Calculated properties

rev-vdW-DF2 run on SiHCl2 adsorbed on Co/Si-terminated CoSi(100) precovered with 1.9 (EtCp) per nm², 1.56 nm² cell finished: shortest bond from adsorbate Si to surface Co = 2.23 Å, shortest bond from adsorbate Si to surface Si = 2.69 Å, shortest bond from adsorbate H to surface Co = 1.59 Å, longest Cl-Si bond length within the adsorbate = 2.15 Å, Si-H bond length within the adsorbate = 1.74 Å
HSE06 hybrid DFT run on alpha-quartz germanium dioxide (P3₁21), substitutional fluorine on the oxygen site paired with substitutional fluorine on the oxygen site, charge state +1, total spin 1/2, approximate point group C1 (remark: this charge is never the stable one) finished: net spin on all the F atoms = 0.10 electrons, net spin on all the Ge atoms = 0.56 electrons, net spin on all the O atoms = 0.34 electrons
DFT (PBEsol) run on β-Si₃N₄(0001) with surface densities of 6.0 nm⁻² for NH₂ and 6.0 nm⁻² for NH, band of the N-H stretch of hydrogen-bonded NH bonded to two B and Si (one mode per cell) at the reacting site after the step N-H* + B2H6 → N-B2H5* + H2, A_cell = 1.5 nm² (remark: such values missed their lab check in r2SCAN+rVV10; the product may have lower forms) finished: harmonic wavenumber = 2919 cm-1
harmonic transition-state theory on r²SCAN+rVV10//rev-vdW-DF2 run on reaction Ni(CH2CHCH2)(Cp)* → Ni(CH2CCH2)(Cp)* + H* on Ni-terminated δ-Ni2Si(100) (axes b < a < c) precovered with 13.4 Si per nm², lateral cell area: 1.05 nm² (remark: the same calculation in rev-vdW-DF2 missed its lab check on clean surfaces' barriers; the surface itself rearranges; may be too fast, as any rise to the separated fragments isn't counted) finished: log10 of the forward rate constant in s⁻¹ (200 °C) = -12.7, log10 of the forward rate constant in s⁻¹ (300 °C) = -8.1, log10 of the forward rate constant in s⁻¹ (400 °C) = -4.8, log10 of the reaction probability per collision from the gas (300 °C) = -4.3
rev-vdW-DF2 run on *Rh(CH₂CHCH₂)(CO)₂ → *Rh(CH₂CHCH)(CO)₂ + *H over Rh(100) (remark: this method puts whole depositions too far uphill) finished: reaction energy (each species adsorbed separately) = -0.23 eV
r²SCAN+rVV10 run on SiMe3Cl adsorbed on Si(100)-(2×1), with one Br on each dimer atom, coverage 0.85 per nm², intact (remark: not checked against measurements) finished: adsorption energy (negative if bound) = -0.35 eV
optB88-vdW//rev-vdW-DF2 run on reaction TiCpCl3* → Ti(cyclo[CCHCHCHCH])Cl3* + H* on Si-terminated C54-TiSi2(111) precovered with 17.6 Ti per nm², lateral cell area: 1.36 nm² (remark: the same calculation in rev-vdW-DF2 missed its lab check on clean surfaces' barriers; only an estimate, as no saddle converged; it binds differently on the clean surface; further bonds break past the saddle) finished: energy of the transition state less that on the clean surface, both relative to the gas = -4.41 eV
rev-vdW-DF2//r²SCAN+rVV10 run on Ta(110) with 4.9 Cl per nm² on its terrace, etch step *TaOCl + *Cl → TaOCl2(g) (the Ta is an adatom, and takes Cl from the terrace), 1.23 nm² cell (remark: not checked against measurements; the open-shell product is less sure) finished: reaction energy (to the separated products) = 4.78 eV, desorption energy of the gaseous product = 4.35 eV
transition-state theory on RPBE with PBEsol's prefactor run on individual Sb adatom at the Ti(0001) B-step with triangular microfacets (remark: the same calculation in r2SCAN+rVV10 missed its lab check on barriers; the prefactor is assumed, and may be tenfold off) finished: rate per path of descending the step by a hop (25 °C) = 0.0022 s⁻¹, rate per path of descending the step by a hop (100 °C) = 2.2 s⁻¹, rate per path of descending the step by a hop (250 °C) = 5800 s⁻¹, rate per path of descending the step by a hop (400 °C) = 460000 s⁻¹
transition-state theory on r²SCAN+rVV10 run on individual Bi adatom at the Ir(111) B-step with triangular microfacets (remark: this method missed its lab check on barriers; the program warned about an electronic state) finished: rate per path of descending the step by a hop (25 °C) = 87 s⁻¹, rate per path of descending the step by a hop (100 °C) = 10000 s⁻¹, rate per path of descending the step by a hop (250 °C) = 2.2e+06 s⁻¹, rate per path of descending the step by a hop (400 °C) = 4.4e+07 s⁻¹
r²SCAN ΔSCF on r²SCAN+rVV10 geometries run on clean (100) facet of the cubic polymorph of TaN (distorted structure), Ti atom (bonded to 4 Cl, and to N and 2 Ta of the surface) of intact adsorbed TiCl4, at a coverage of 0.65/nm² (remark: not checked against measurements; the thin slab distorts; the surface is metastable, as it has a lower form; the slab is probably too thin, so it may be 0.4 eV off; less sure for a transition metal in a compound) finished: core-level Ti 2p3/2 binding-energy shift (relative to Ti bonded to 4 Cl in gaseous TiCl4, after adding the adsorbate-free surface's work function) = -7.20 eV, initial-state part of the Ti 2p3/2 shift (relative to Ti bonded to 4 Cl in gaseous TiCl4, after adding the adsorbate-free surface's work function) = -3.44 eV, final-state (screening) part of the Ti 2p3/2 shift (relative to Ti bonded to 4 Cl in gaseous TiCl4, after adding the adsorbate-free surface's work function) = -3.76 eV
LAK with a full core hole on r²SCAN geometries run on In₂O₃ (amorphous), O atom (neighbours In at 2.00 Å (which has 4 O), In at 2.13 Å (6 O), In at 2.14 Å (6 O); 2.74 Å from the defect) at an O vacancy (charge +2; the missing O was bonded to 4 In; nearest metals In at 2.3 Å, In at 2.5 Å, In at 2.5 Å, In at 2.7 Å and In at 3.7 Å), spectral broadening 1 eV, measured ZnO peak used as the energy calibration standard (remark: not checked against measurements; a learned potential made the glass) finished: peak cross-section of the O K-edge absorption (1st of 5 peaks) = 0.93 Mb, peak cross-section of the O K-edge absorption (2nd of 5 peaks) = 0.50 Mb, peak cross-section of the O K-edge absorption (3rd of 5 peaks) = 0.53 Mb, peak cross-section of the O K-edge absorption (4th of 5 peaks) = 0.49 Mb, peak cross-section of the O K-edge absorption (5th of 5 peaks) = 0.43 Mb
binary-encounter-Bethe (BEB) theory on G0W0 levels//ωB97X-D3(BJ) run on gaseous Mo(NtBu)(NMe2), name: (tert-butylimido)(dimethylamido)molybdenum (remark: not checked against measurements) finished: total electron-impact ionization cross section at 50 eV = 28.4 Å², total electron-impact ionization cross section at 70 eV = 29.6 Å², total electron-impact ionization cross section at 100 eV = 28.6 Å², total electron-impact ionization cross section at 200 eV = 22.5 Å², total electron-impact ionization cross section at 500 eV = 13.1 Å², total electron-impact ionization cross section at 1000 eV = 7.91 Å²
LAK on r²SCAN geometries run on amorphous In-Ga oxide (In:Ga = 1:2), Ga atom (bonded to 5 O at 1.82 to 2.31 Å), defect-free, quenched sample 3 (remark: such values missed their lab check; a learned potential made the glass) finished: quadrupole coupling C_Q of ⁷¹Ga = -29.1 MHz
HSE06 ΔSCF on r²SCAN+rVV10 geometries run on clean rutile TiO₂(110), N atom (in NH2; bonded to 2 H, and to Ti of the surface; accepting an H bond from O) of the adsorbed product of the step NH3 → NH2* + H* (NH3 dissociates at a bond to H), at a coverage of 0.87/nm² (remark: not checked against measurements; the product may have lower forms) finished: core-level N 1s binding-energy shift (relative to N bonded to 3 H in gaseous NH3) = -1.92 eV
transition-state theory on r²SCAN+rVV10 run on methyl-terminated OSG (SiCOH) with Me/Si = 1.0 (Si₂₂C₂₂O₃₃H₆₆ cell), reaction Si-CH3 + CH3OH → Si-OCH3 + CH4 of one molecule with one Si-CH3 bond, attack on Si bonded to 3 O and 1 C, cleaving one typical 1.84 Å bond to C that carries 3 H and 1 Si, at 110°, 111° and 113° to that bond (remark: not checked against measurements; the glass is a bond-switching model; no tunnelling or back reaction) finished: log10 of the prefactor in s⁻¹ (including the zero-point term, 900 °C) = 12.1
r²SCAN-D4//ωB97X-D3(BJ) run on gas-phase dissociative electron attachment e⁻ + BMe2(acac) → BMe2⁻ + acac, acac: acetylacetonato (remark: not checked against measurements) finished: thermochemical threshold energy at 0 K = 5.53 eV
transition-state theory on rev-vdW-DF2//r²SCAN+rVV10 run on clean Ni(111) slab, etch step CHF3(g) → CHF2 (on 1 Ni) + F (on 3 Ni) (CHF3 breaking its C-F bond), A = 0.83 nm² per surface cell (remark: not checked against measurements) finished: log10 of the rate of crossing the barrier in s⁻¹ (from the gas at 1 Torr, per free site, 25 °C) = -20.6, log10 of the rate of crossing the barrier in s⁻¹ (from the gas at 1 Torr, per free site, 250 °C) = -10.2, log10 of the rate of crossing the barrier in s⁻¹ (from the gas at 1 Torr, per free site, 600 °C) = -4.5, log10 of the rate constant of crossing the barrier in s⁻¹ (from the adsorbed state, 25 °C) = -12.1
PBEsol at r²SCAN's lattice run on cubic diamond (carbon), nitrogen interstitial, charge 0, C2v symmetry, local vibrational mode: the highest of 2, mainly a stretch of C-N finished: harmonic wavenumber = 1846 cm-1
HSE06 hybrid DFT run on 4H-silicon carbide, fluorine interstitial paired with silicon on the carbon site, k configuration on the C sublattice, M(q = +3) = 0 μ_B, M(q = +2) = 1 μ_B (remark: one charge is never the lowest (negative U)) finished: mass-weighted displacement ΔQ between the charge states (+3/+2) = 3.46 amu^½ Å, largest displacement of an atom between the charge states (+3/+2) = 0.39 Å
RPBE//rev-vdW-DF2 run on Si₂Cl₆ adsorbed on a silicon-terminated NiSi₂(111) slab precovered with 7.8 chlorine atoms per nm², lateral cell area: 1.15 nm² (remark: the same calculation in rev-vdW-DF2 missed its lab check on clean surfaces) finished: adsorption energy (negative if bound) = 0.28 eV, change in adsorption energy from the clean surface (positive if weaker) = -0.10 eV
DD-RSH-CAM run on rhombohedral Bi2Se3 (R-3m), Sn on Se's site, on the 6c site with 3 Bi neighbours at a mean 2.85 Å (remark: spin-orbit coupling matters here, and is left out; a less sure level; a charge may not be stable; this method missed its lab check) finished: transition level above valence band (0/-1) = 0.72 eV, transition level below conduction band (0/-1) = 0.03 eV
r2SCAN meta-GGA run on non-crystalline In–Ga–Zn oxide with [In]:[Ga]:[Zn] = 1:2:1, O atom (bonded to 2 In and 1 Ga; 2.33 Å from the defect) at interstitial H (charge -1; as a hydroxyl; nearest metals Ga at 2.4 Å, Ga at 2.4 Å, In at 2.8 Å, Ga at 2.9 Å and Ga at 3.0 Å) (remark: such values missed their lab check; a learned potential made the glass; it may ionize in a larger cell; metals trap two of the electrons, and in HSE06 such forms are almost never as stable as charge +1; includes a lasting rearrangement of the glass; the sign means little, as η is near 1) finished: quadrupole coupling C_Q of ¹⁷O = 4.83 MHz, field-gradient asymmetry η = 0.96
CCSD(T)//ωB97X-D3(BJ) run on gas-phase dissociative electron attachment e⁻ + GaMe2(iBu) → GaMe(iBu) + CH3⁻ (remark: not checked against measurements) finished: thermochemical threshold energy at 0 K = 3.21 eV